transition-state theory on ωB97M-V//r2SCAN+rVV10 run on a-SiO2 with an OH site density of 4.1 sites/nm², bis(cyclopentadienyl)ruthenium adsorbed on a full inhibitor layer of acetic acid (bound by AcOH + OH* → C2H3O2* + H2O; 3.4 per nm²), lateral cell area 1.45 nm², under 10 Pa of gas (remark: not checked against measurements; one patch of a glass that a learned potential made; the slab has a lower form; with estimated vibrations) finished: common logarithm of the fraction of sites occupied by the intact molecule at equilibrium at 250 °C, disregarding reactions = -6.0